Hf6C5O (C2/m) by RPBE -> RPBE adsorption energy of C 2.58 eV
La5Bi3 (P6_3/mcm) by r2SCAN+rVV10 -> ρ 8.06 g cm⁻³, energy above the convex hull of competing phases 12 meV per atom, atomization energy per atom 4.61 eV/atom, density of states at the Fermi energy 0.72 per eV per atom
Ba6RuTe2 (Fm-3m) by r2SCAN+rVV10 -> cell volume per atom 38.8 Å³/atom
NaSr3SiS3 (Pban) by DD-r2SCANH with r2SCAN's spin-orbit coupling -> computed band gap 2.12 eV
Mg7MnInGa7Al8O32 (P1) by r2SCAN -> cell volume per atom 9.8 Å³/atom
Gd2S3-type Y2O3 by r2SCAN -> self-trapping energy for holes 0.57 eV, energy of the self-trapped hole level above the valence band maximum 1.86 eV
ZrCu4Cd (F-43m), face: (1 0 0) by r2SCAN, with faces that a learned potential relaxed and DFT didn't -> E_f (5 nm NP, from slabs relaxed by MLIP, not DFT) 0.045 eV/atom
RbYO2 (R-3m) by r2SCAN+rVV10 -> shear modulus G 54 GPa, tensile modulus 135 GPa